First-principles data

When a slab model of the tetragonal Hf0.5Zr0.5O2 (110) surface (P42/nmc, free-standing, 12 cation layers) (hkl relative to a 3.6 Å × 3.6 Å × 5.2 Å cell, alternating Hf and Zr cation planes, unpassivated) is calculated with r²SCAN+rVV10 (remark: not checked against measurements; it may have no barrier to the lower form; only metastable), the effective coordination number in cation layer 1 from the surface, averaged over both faces is 4.8, the effective coordination number in cation layer 2 from the surface, averaged over both faces is 6.2, the effective coordination number in cation layer 3 from the surface, averaged over both faces is 6.6, the effective coordination number in cation layer 4 from the surface, averaged over both faces is 6.6, the effective coordination number in cation layer 5 from the surface, averaged over both faces is 6.8 and the effective coordination number in cation layer 6 from the surface, averaged over both faces is 6.6.